Computed values

- amorphous In-Zn oxide (In:Zn = 2:1), In atom (bonded to 5 O; 3.64 Å from the defect) at interstitial H (charge +1; as a hydroxyl; nearest metals Zn at 2.4 Å, In at 2.6 Å, Zn at 2.8 Å, In at 2.9 Å and In at 2.9 Å): HSE06 on r2SCAN geometries (remark: such values missed their lab check, which had only other elements; a learned potential made the glass) ¹¹⁵In C_Q 361 MHz
- a-InZnO (In:Zn = 1:1), In atom (bonded to 6 O; 3.88 Å from the defect) at an O vacancy with one H 4.1 Å away (charge -1; as H on metal; the missing O was bonded to 2 In and 2 Zn; the metals nearest to the vacant site are Zn at 1.6 Å, In at 1.8 Å, In at 2.5 Å, In at 3.1 Å and Zn at 3.3 Å): HSE06 on r2SCAN geometries (remark: such values missed their lab check, which had only other elements; a learned potential made the glass; metals trap two of the electrons, and in HSE06 such forms are almost never as stable as charge +1) ¹¹⁵In C_Q 166 MHz
- a-InZnO (In:Zn = 5:1), In atom (bonded to 5 O; 3.97 Å from the defect) at an O vacancy (charge +2; the missing O was bonded to 4 In; nearest metals In at 2.3 Å, In at 2.7 Å, In at 2.7 Å, In at 2.9 Å and In at 3.5 Å): HSE06 on r2SCAN geometries (remark: such values missed their lab check, which had only other elements; a learned potential made the glass; includes a lasting rearrangement of the glass) ¹¹⁵In C_Q -155 MHz
- amorphous mixed oxide of indium, gallium and zinc in the atomic proportions 2:1:3, In atom (neighbours O at 2.06, 2.09, 2.21, 2.36 and 2.41 Å; H at 1.86 Å; nearest metal Zn at 3.11 Å; 1.86 Å from the defect) at interstitial H (charge -1; as H on metal; nearest metals In at 1.9 Å, In at 2.5 Å, In at 2.5 Å, Zn at 2.5 Å and Ga at 2.7 Å): DFT (r2SCAN) (remark: such values missed their lab check, which had only other elements; a learned potential made the glass; usually not the lowest form at this charge) ¹¹⁵In C_Q 338 MHz, EFG asymmetry parameter η 0.51
- non-crystalline In$_{2}$O$_{3}$, In atom (bonded to 5 O; 3.39 Å from the defect) at an O vacancy holding one H (charge -1; as H on metal; the missing O was bonded to 3 In; nearest metals In at 1.7 Å, In at 1.9 Å, In at 2.2 Å, In at 3.3 Å and In at 3.7 Å): LAK on r2SCAN geometries (remark: such values missed their lab check, which had only other elements; a learned potential made the glass; the structure isn't a minimum in HSE06; it may ionize in a larger cell; metals trap two of the electrons, and in HSE06 such forms are almost never as stable as charge +1; the sign means little, as η is near 1) ¹¹⁵In C_Q -78 MHz
- amorphous In-Ga oxide (In:Ga = 1:1), In atom (bonded to 6 O at 2.16 to 2.24 Å), defect-free, quenched sample 6: r2SCAN with semicore states (remark: such values missed their lab check, which had only other elements; a learned potential made the glass; the sign means little, as η is near 1) ¹¹⁵In C_Q -95 MHz
- amorphous mixed oxide of indium, gallium and zinc in the atomic proportions 10:1:1, In atom (bonded to 5 O; to 6 O without the defect; 2.60 Å from the defect) at an O vacancy holding one H (charge +1; as H on metal; the missing O was bonded to 4 In; nearest metals In at 2.0 Å, In at 2.5 Å, In at 2.6 Å, In at 3.4 Å and In at 4.2 Å): HSE06 on r2SCAN geometries (remark: such values missed their lab check, which had only other elements; a learned potential made the glass) ¹¹⁵In C_Q 228 MHz
- a-InGaO (In:Ga = 2:1), In atom (bonded to 5 O; 2.59 Å from the defect) at an O vacancy holding one H (charge -1; as H on metal; the missing O was bonded to 2 In and 1 Ga; nearest metals In at 1.6 Å, Ga at 1.8 Å, In at 2.2 Å, In at 3.5 Å and In at 3.5 Å): LAK on r2SCAN geometries (remark: such values missed their lab check, which had only other elements; a learned potential made the glass; it may ionize in a larger cell; metals trap two of the electrons, and in HSE06 such forms are almost never as stable as charge +1) ¹¹⁵In C_Q -286 MHz
- amorphous mixed oxide of indium, gallium and zinc in the atomic proportions 3:2:1, In atom (bonded to 6 O at 2.07 to 2.46 Å), defect-free, melt-quenched sample 3: LAK on r2SCAN geometries (remark: such values missed their lab check, which had only other elements; a learned potential made the glass) ¹¹⁵In C_Q 290 MHz
- a-InGaO (In:Ga = 1:2), In atom (bonded to 6 O; to 5 O without the defect; 3.99 Å from the defect) at an O vacancy holding one H (charge -1; as H on metal; the missing O was bonded to 3 In and 1 Ga; nearest metals Ga at 1.8 Å, In at 2.2 Å, In at 2.4 Å, In at 2.7 Å and Ga at 2.8 Å): HSE06 on r2SCAN geometries (remark: such values missed their lab check, which had only other elements; a learned potential made the glass; metals trap two of the electrons, and in HSE06 such forms are almost never as stable as charge +1; includes a lasting rearrangement of the glass) ¹¹⁵In C_Q 81 MHz
- a-InGaO (In:Ga = 3:1), In atom (bonded to 5 O; 2.84 Å from the defect) at an O vacancy (charge +2; the missing O was bonded to 3 In; nearest metals In at 2.4 Å, In at 2.6 Å, In at 2.8 Å, In at 2.8 Å and Ga at 2.9 Å): LAK on r2SCAN geometries (remark: such values missed their lab check, which had only other elements; a learned potential made the glass) ¹¹⁵In C_Q 264 MHz
- amorphous In-Zn oxide (In:Zn = 1:2), In atom (bonded to 5 O; to 6 O without the defect; 2.67 Å from the defect) at an O vacancy (charge +2; the missing O was bonded to 2 In and 2 Zn; nearest metals Zn at 2.3 Å, Zn at 2.3 Å, In at 2.7 Å, In at 3.0 Å and Zn at 3.0 Å): HSE06 on r2SCAN geometries (remark: such values missed their lab check, which had only other elements; a learned potential made the glass) ¹¹⁵In C_Q 220 MHz